| Crystal | Space group | Case | Method | Remark | Result | experiment |
|---|---|---|---|---|---|---|
| MnCoNi₂ | Pmmm, No. 47 | - | DFT (PBE) | doubtful | density of states within about 0.2 eV of the Fermi level 0.918 states/eV per atom; mean Fermi velocity 2.674 10⁵ m/s; spin polarisation near the Fermi level -24.51 % | - |
| YTiGe | P4/nmm, No. 129 | (100) slab, 6.0 Å thick film | MACE-MPA-0 (machine-learned potential) | - | surface energy 1.5 J/m2 | - |
| CoAgAl₂ | P4/mmm, No. 123 | - | vdW-DF-C09 | - | magnetic moment 0.1 μB/atom | - |
| ordered W₀.₄Mo₀.₆ | Fmmm, No. 69 | (010) slab, 8.9 Å thick film | DFT (PBEsol) | - | mean distance to the nearest neighbour 2.652 Å; distance between the film's outermost nuclei 6.539 Å; shortest distance between two atoms 2.636 Å | - |
| Ta₂O₅ | Cmmm, No. 65 | (010) slab, 13.0 Å thick film | DFT (PBEsol) | - | surface energy 0.7 J/m2 | - |
| MgAl₂S₂Se₂ | R-3m, No. 166 | Cu_{Mg}, ε_biaxial = -2.4%, strain plane (0001) in the ordered-cell basis, doping level 1/4 | PBE+D3(BJ) | doubtful: the moment doesn't fit the electron count, so bands are partly filled on this k-mesh | net spin moment of the cell 0.779 μB; largest spin moment on one atom 0.290 μB | - |
| In₂GaAsP₂ | Cc, No. 9 | (010) slab, 18.5 Å thick film | HSEsol | - | electron affinity 3.9 eV | - |
| InGaAl₂O₆ | R3, No. 146 | neutral V_{Ga}, supercell of 40 atoms | DFT (PBEsol) | doubtful | net spin moment of the cell 3 μB; largest spin moment on one atom 0.364 μB | - |
| FeB-type TiSi | Pnma | (010) surface, 7.3 Å film | DFT (PBEsol) | doubtful: it includes the strain energy of another functional's geometry | surface energy 2.1 J/m2 | - |
| orthorhombic ZnSiN2 | Pna21 | (100) surface, 5.3 Å film | DFT (PBE) | - | ionization potential 5.5 eV | - |
| Al₄PAs₂Sb | P-42m, No. 111 | Ge_{P}, 1 out of 4 | r2SCAN meta-GGA | - | lattice constant a 5.768 Å; lattice constant c 5.773 Å; mean distance from the doped site to its 4 nearest neighbours 2.472 Å; change in volume per atom 0.915 % | - |
| wurtzite ZnSe | P63mc | (11-20) surface, 8.1 Å film | HSE06@PBE | - | electron affinity 3.6 eV | ZnSe (F-43m): electron affinity 4.09 eV (approximate value) |
| MgAs₂O₆ | P4₂/mnm, No. 136 | (100) slab, 8.9 Å thick film | DFT (PBEsol) | - | ionization potential 8.2 eV | - |
| ordered Ga₀.₂₅Al₀.₇₅N | P3m1, No. 156 | - | DFT (PBE) | - | formation energy -1.2 eV/atom | - |
| Ni2GeSi | Pmm2 | (110) surface, 6.9 Å film | DFT (PBE) | - | work function 4.7 eV | - |
| In2GaN2As | C2 | Si substituting for N (next to 2 Ga and 2 In), 1 in 10 | DFT (PBEsol) | - | lattice constant a 5.152 Å; lattice constant b 16.50 Å; lattice constant c 3.494 Å; mean distance from the doped site to its 4 nearest neighbours 2.459 Å; change in volume per atom 3.349 % | - |
| FeCoP₂S₆ | C2, No. 5 | two-dimensional (2D) nanosheet, layer count 2 | rev-vdW-DF2 | - | mean distance to the nearest neighbour 2.111 Å; height between the outermost atoms 9.523 Å; mean spacing of the layers 6.276 Å | - |
| beta-Ge₃N₄ | P6₃/m, No. 176 | - | DFT (PBE) | doubtful: it includes the strain energy of another functional's geometry | formation energy 0.0 eV/atom | Ge3N4 (phase not stated): formation enthalpy -15.1 kcal/mol (298 K) |
| CuGaAl | - | (110) film, about 8 Å thick, with Si for the outermost Al | DFT (PBE) | - | work function 4.7 eV | - |
| In3PAsSb | Pm | neutral As-on-In antisite (site 1 of 6), 24-atom cell, from the pure elements | DFT (PBE) | - | formation energy 1.1 eV | - |
| ZrTaNbGa₉ | Cm, No. 8 | - | DFT (PBEsol) | - | density 8.610 g/cm³; mean distance to the nearest neighbour 2.680 Å; lattice constant a 13.91 Å; lattice constant b 5.386 Å; lattice constant c 5.156 Å; β of the conventional cell 97.81 ° | - |
| Hg₂AsI | R3m, No. 160 | - | PBE+D3(BJ) | - | lattice constant a 4.525 Å; lattice constant c 22.89 Å; density 7.401 g/cm³; mean distance to the nearest neighbour 2.692 Å; mean spacing of the layers 7.630 Å | - |
| MgO | Fm-3m, No. 225 | (110) slab, 7.4 Å thick film | LAK | - | electron affinity 2.5 eV | MgO (Fm-3m): electron affinity 0.85 eV |
| SrNbRu2Si2 | P4mm | Zr substituting for Nb, 1 in 4 | DFT (PBE) | - | lattice constant a 4.105 Å; lattice constant c 7.202 Å; mean distance from the doped site to its 9 nearest neighbours 2.912 Å; change in volume per atom 0.757 % | - |